DFT results

| crystal | case | theory | remark | E_a relative to separately adsorbed reactants [eV] |
|---|---|---|---|---|
| reaction Ru(Me-amd)2(CO)2* + O* → Ru(CH3NC(CH3)NCH2)(Me-amd)(CO)2* + OH* on Ru(0001) | Me-amd: N,N'-dimethylacetamidinate | r2SCAN+rVV10//rev-vdW-DF2 | the same calculation in rev-vdW-DF2 missed its lab check; the barrier may be far too high, as the path may not begin at the reactant's lowest pose | 1.42 |
| reaction Rh(EtCp)(CO)2* + O* → Rh(CO)2* + cyclo[C(CH2CH3)(O)CHCHCHCH]* on Rh(111) precovered with 7.6 O per nm² | 1.57 nm² cell | optB88-vdW//rev-vdW-DF2 | the same calculation in rev-vdW-DF2 missed its lab check on clean surfaces' barriers; the layer rearranges into a higher form than its reference, and a lower one may exist; the layer has a lower arrangement that the search missed; the barrier may be too high, as the path starts above the reactants' lowest state; the search may have missed a lower arrangement of the layer; the path may rise further; the barrier may be too low, as DFT didn't follow the whole path; a lower path may have been missed; only an estimate, as no saddle converged | 2.96 |
| the reaction hfac* + HCOOH* → Hhfac* + HCOO* on Ir(100) | Hhfac: hexafluoroacetylacetone (enol), hfac: hexafluoroacetylacetonate | RPBE//rev-vdW-DF2 | - | 0.45 |